Computed values

Q: What does DFT-PBEsol give for Co6MoPt6Ti2W in I-42m?
A: The ΔE_f is -0.31 eV per atom.

Q: What does DFT-HSE06 give for Ge3Hf4Mo in I4/mcm (remark: doubtful: it includes the strain energy of another functional's geometry)?
A: The ΔE_f is -0.66 eV per atom.